Computed values

monoclinic ScTeSe4 (space group C2/m); r2SCAN+rVV10; elastic stiffness constant C11: 41.0 GPa; elastic stiffness constant C12: 21.3 GPa; elastic stiffness constant C13: 25.8 GPa; elastic stiffness constant C22: 72.4 GPa; elastic stiffness constant C23: 26.9 GPa; elastic stiffness constant C33: 87.0 GPa
monoclinic MnNi4Sb (space group C2/m); DFT (r2SCAN); elastic stiffness constant C44: 91.5 GPa; elastic stiffness constant C55: 61.6 GPa; elastic stiffness constant C66: 90.7 GPa; elastic stiffness constant C15: 29.4 GPa; elastic stiffness constant C25: -1.9 GPa; elastic stiffness constant C35: -9.7 GPa
Hf7SiO16 (space group P1); DFT (r2SCAN); elastic stiffness constant C24: -22.4 GPa; elastic stiffness constant C25: -0.6 GPa; elastic stiffness constant C26: -14.6 GPa; elastic stiffness constant C34: -10.8 GPa; elastic stiffness constant C35: -5.6 GPa; elastic stiffness constant C36: -34.2 GPa
monoclinic C13H21NO3 (space group P21); r2SCAN+rVV10; elastic stiffness constant C11: 21.4 GPa; elastic stiffness constant C12: 5.0 GPa; elastic stiffness constant C13: 5.6 GPa; elastic stiffness constant C22: 22.9 GPa; elastic stiffness constant C23: 6.1 GPa; elastic stiffness constant C33: 18.2 GPa